{"formula": "alpha-AlF3(11-20)", "case": "reaction Al(acac)* + 2 F* → Al vacancy + AlF2(acac)(g) at a top Al atom (originally bonded to 5 F), 1.39 nm² cell", "xc": "r2SCAN+rVV10", "remark": "not checked against measurements", "desorption energy of the etch product [eV]": 4.59}
{"formula": "HfF4(100) slab", "case": "reaction Hf(OCH3)3* + F* → Hf vacancy + HfF(OCH3)3(g) at a top Hf atom (originally bonded to 6 F), 1.52 nm² cell", "xc": "HSE06-D3(BJ)//r2SCAN+rVV10", "remark": "not checked against measurements; a state may be metastable", "desorption energy of the etch product [eV]": 3.83}
{"formula": "pristine amorphous HfO2 surface", "case": "reaction Hf(hfac)4* + 4 H* (on O) → Hf vacancy holding 4 H + Hf(hfac)4(g) at a top Hf atom (originally bonded to 5 O), 1.19 nm² cell", "xc": "ωB97M-V//r2SCAN+rVV10", "remark": "not checked against measurements; a state may be metastable; crowded by its periodic images; one patch of a glass that a learned potential made", "desorption energy of the etch product [eV]": 2.99}
{"formula": "non-crystalline Al2O3 with 7.2 F atoms per square nanometre", "case": "reaction Al(acac)2* + F* → Al vacancy + AlF(acac)2(g) at a top Al atom (originally bonded to 2 O and 2 F), 1.11 nm² cell", "xc": "ωB97M-V//r2SCAN+rVV10", "remark": "not checked against measurements; crowded by its periodic images; one patch of a glass that a learned potential made; the surface is metastable, as it has a lower form", "desorption energy of the etch product [eV]": 3.01}